First-principles data

Calculations on W (space group Im-3m) with SCAN yield a D(E) averaged from about 0.2 eV below to about 0.2 eV above E$_F$ of 0.408 states/eV per atom, a mean Fermi velocity ⟨v$_F$⟩ of 9.035 10⁵ m/s, an isotropic shear modulus μ (Hill approximation) of 156.1 GPa, a Young's modulus E in the Hill approximation of 406.4 GPa, an elastic modulus C$_{11}$ of 590.3 GPa and an elastic modulus C$_{12}$ of 216.5 GPa. Experiment gives it a shear modulus of 150 GPa, a Young's modulus of 411 GPa (isotropic), a C11 of 501 GPa (bcc, single crystal, 298 K) and a C12 of 200 GPa (single crystal, 298 K). Calculations on an isolated sheet of SnGeF$_8$ (in the TiSnF$_8$ lattice) with HSEsol yield an IP of 12.46 eV. With MACE-MPA-0 (machine-learned potential), we obtain for LaLiOS (space group P4/nmm) a V/N of 17.6 A^3/atom. Calculations on Ti$_2$NbN$_3$ (space group P$\bar{3}$m1) with SevenNet-l3i5 (machine-learned potential) yield a bulk elastic modulus of 283 GPa. With PBE+U, we obtain for RbFeGaF$_6$ (space group Imma) a cell parameter a of 7.283 Å, a unit cell dimension b of 7.528 Å and a lattice constant c of 10.52 Å. Calculations on WAs$_2$O$_7$ (space group P2$_1$/c) (under biaxial strain of +0.8% in the (010) plane) with DFT (LDA) yield a directional harmonic mean hole mass ⟨1/m$_h$*⟩⁻¹ of 2.091 m₀, an energy relative to the unstrained structure of 0.507 meV atom⁻¹ and a mean in-plane normal stress in the tension-positive convention of 0.941 GPa. With MACE-MPA-0 (machine-learned potential), we obtain for CoZrP$_2$ (space group P4/nmm) (+3% uniaxial deformation along [001]) (remark: without LO-TO splitting) a highest-frequency Γ mode without LO–TO splitting of 359 cm⁻¹. With PET-OMat-S (machine-learned potential), we obtain for CsKBr2 (space group P-3m1) (+1.5% biaxial strain in the (0001) plane) (remark: without LO-TO splitting) a highest-frequency Γ mode without LO–TO splitting of 113 cm⁻¹.